Computed values

| Formula | Method | Remark | Valence offset (film less substrate) [eV] | Conduction offset (film less substrate) [eV] |
|---|---|---|---|---|
| Fm-3m BaSe(100) on C2/c Y2GeO5(10-1) | r2SCAN+rVV10 with HSE06 band edges | - | 2.34 | -0.856 |
| cubic Dy2O3(110)/tetragonal Ga2AsP(112) [zincblende (110)] heterointerface | r2SCAN+rVV10 with HSE06 band edges | 4f levels left out | -3.11 | 0.619 |
| P-3m1 Tm2O2S(01-11) on R-3 MgPdF6(01-12) | r2SCAN+rVV10 with HSE06 band edges | 4f levels left out | 3.35 | 3.25 |
| hexagonal WSe2(0001)/orthorhombic K2SO4(100) heterointerface | r2SCAN+rVV10 with HSE06 band edges | - | 1.40 | -4.77 |
| P-4m2 AlInP2(100) [zincblende (110)] on F-43m GaP(110) | r2SCAN+rVV10 with HSE06 band edges | - | -0.0589 | -0.0846 |
| Pnma GeSe(001) on Pnnm InS(100), fit 2 | r2SCAN+rVV10 with HSE06 band edges | - | 0.794 | 0.238 |
| rhombohedral CuAlO2(01-12)/hexagonal MoSe2(0001) heterointerface | r2SCAN+rVV10 with HSE06 band edges | - | -0.630 | 1.47 |
| Fm-3m ZrO2(110) on F-43m GaSb(110) | r2SCAN+rVV10 with HSE06 band edges | - | -3.60 | 0.778 |